DFT results

## Ti solute at the Σ9 (221)[1-10] STGB in fcc Cu, substituted for Cu, areal solute concentration 1.3 atoms/nm²
DFT-r2SCAN results
closest Ti-Cu approach: 2.41 Å
Bader partial charge on the Ti solute: 1.42 e
dilation normal to the GB plane relative to the clean GB: 0.03 Å